Calculated properties

Q: What does PBEsol give for MoRu2Si (P4/mmm, No. 123)?
A: The density of states within about 0.2 eV of the Fermi level is 0.596 states/eV per atom, the mean Fermi velocity is 5.199 10⁵ m/s, the shear modulus (Hill average) is 149.2 GPa, the Young's modulus (Hill average) is 383.7 GPa, the elastic constant C11 is 533.5 GPa and the elastic constant C12 is 134.5 GPa.